Simulation summary

rev-vdW-DF2 predicts that CH3 adsorbed on Al/Ni-terminated NiAl(110) precovered with 3.0 Me-amd per nm² (1.64 nm² cell, Me-amd: N,N'-dimethylacetamidinate) (remark: this method missed its lab check on clean surfaces) has an adsorption energy (negative values indicate binding) of -1.60 eV.